optB88-vdW run on Co3Si [#225] finished: net magnetic moment = 0.89 μB/atom
r2SCAN+rVV10 run on InSnCrF6 [P3] (remark: doubtful) finished: net magnetic moment = 0.33 μB/atom
HSEsol run on GaRh2Mn [#225], uniaxial strain ε = +1.5% along [001] finished: net magnetic moment = 1.18 μB/atom
HSE06 run on ThCr2Si2-type Co2LaP2 [#139], at 4 GPa finished: net magnetic moment = 0.33 μB/atom; vs experiment: Co2LaP2 (tetragonal, I4/mmm) at ambient pressure: saturation moment per atom = 0.156 μB (magnetic measurement)
GGA-PBEsol run on HfFe2CaO6 [#146] (remark: not the ground state) finished: net magnetic moment = 0.60 μB/atom
r²SCAN run on Ga2Au3Dy [#191] finished: net magnetic moment = 0.75 μB/atom
r²SCAN run on Ta4Ti2CN5 [#156] finished: net magnetic moment = 0.14 μB/atom
r2SCAN+rVV10 run on manganese metasilicate [#148], +1.6% biaxial strain parallel to (0001), zero out-of-plane strain finished: net magnetic moment = 0.00 μB/atom
r2SCAN+rVV10 run on CrSeTe [#156] finished: net magnetic moment = 0.82 μB/atom
rMS-RPBEl run on wolframite-type nickel molybdate (remark: not the ground state) finished: net magnetic moment = 0.33 μB/atom
AM05 run on MnGa2S4 [I-4] finished: net magnetic moment = 0.71 μB/atom
GGA-PBEsol run on BaNiCu [P-6m2], on the lattice of BaNiZn finished: net magnetic moment = 0.00 μB/atom
AM05 run on TiW4NbC6 [#187] finished: net magnetic moment = 0.04 μB/atom
LDA+U run on monoclinic nickel tungstate, (010) biaxial strain, ε = -0.75% (remark: not the ground state) finished: net magnetic moment = 0.33 μB/atom
LDA run on VF2Cl2 [#13], at 4.5 GPa finished: net magnetic moment = 0.20 μB/atom
AM05 run on Mn3HgSe2Te2 [P3m1] (remark: not the ground state) finished: net magnetic moment = 1.86 μB/atom